{"compound": "Co5CuIn6", "space_group": "Cmmm", "method": "HSE06", "magnetic moment per atom [μB per atom]": 0.63}
{"compound": "Pb2SnS3", "space_group": "Amm2", "method": "PBEsol", "calculated minimum direct band gap [eV]": 0.540}
{"compound": "tetragonal Rb₂GeBr₂I₂", "space_group": "No. 139", "system": "+2% (001) biaxial strain", "method": "LAK", "electron effective mass m* [m_e]": 0.24}
{"compound": "monoclinic Ni₇Ta", "space_group": "No. 12", "system": "spin polarization neglected", "method": "SCAN+rVV10", "remark": "doubtful: it includes the strain energy of another functional's geometry", "total energy minus that of the run with ferromagnetic starting moments [meV per Ni atom]": 20.17}
{"compound": "tetragonal SnMg₆SiO₂", "space_group": "No. 123", "method": "SevenNet-l3i5 (machine-learned potential)", "Voigt–Reuss–Hill shear modulus [GPa]": 30.21, "isotropic Young's modulus in the Voigt–Reuss–Hill (VRH) scheme [GPa]": 80.71, "elastic stiffness c11 [GPa]": 126.4, "elastic stiffness c12 [GPa]": 55.77, "elastic stiffness c13 [GPa]": 63.56, "elastic stiffness c33 [GPa]": 118.2}
{"compound": "orthorhombic In₂GeS", "space_group": "No. 43", "method": "r²SCAN", "V/N [Å^3/atom]": 27.8}
{"compound": "monoclinic C₇H₅BrTe₂", "space_group": "No. 4", "method": "LDA", "remark": "doubtful: it includes the strain energy of another functional's geometry", "formation energy per atom [eV atom⁻¹]": 0.24}
{"compound": "tetragonal In₂Sr₃O₆", "space_group": "No. 139", "system": "-1.5% (001) biaxial strain", "method": "r²SCAN", "electron effective mass m* [m_e]": 0.33}
{"compound": "CrTi5MoN7", "space_group": "R3m", "method": "PET-OMat-S (machine-learned potential)", "bulk modulus K [GPa]": 274}
{"compound": "trigonal ordered Ta₀.₃₇₅Nb₀.₆₂₅N", "space_group": "No. 156", "method": "LDA", "remark": "doubtful: it includes the strain energy of another functional's geometry", "formation energy per atom [eV atom⁻¹]": -1.56}
{"compound": "Pd4S", "space_group": "P-421c", "method": "mBEEF", "remark": "doubtful: it includes the strain energy of another functional's geometry", "formation energy per atom [eV atom⁻¹]": -0.18, "measured": "formation enthalpy = -67 kJ/mol, or -0.139 eV/atom (298 K)"}
{"compound": "tetragonal Ni₂Co₂GeSi", "space_group": "No. 99", "method": "TM", "remark": "doubtful", "V/N [Å^3/atom]": 11.4}